| formula | system | functional | remark | energy of the highest point on the proposed path relative to the adsorbed reactant [eV] |
|---|---|---|---|---|
| surface reaction Ru(dmbd)(CO)3* -> Ru(CO)3* + dmbd* over the (10-15) facet of Ru precovered with 5.9 CO per nm² | 1.69 nm² cell, dmbd: 2,3-dimethylbutadiene | optB88-vdW//rev-vdW-DF2 | the same calculation in rev-vdW-DF2 missed its lab check on clean surfaces' barriers; no saddle was found on the path | 1.05 |
| the reaction Cu(hfac)(vtms)* → Cu(vtms)* + hfac* on Al-terminated θ-CuAl2(001) precovered with 5.5 C2H5 per nm² | 1.83 nm² cell, hfac: hexafluoroacetylacetonate, vtms: vinyltrimethylsilane, SiC5H12 | RPBE//rev-vdW-DF2 | the surface itself rearranges; it may split as it lands; the layer rearranges into a higher form than its reference, and a lower one may exist; no saddle was found on the path; the reactant is unbound in this method, so this means little | 3.82 |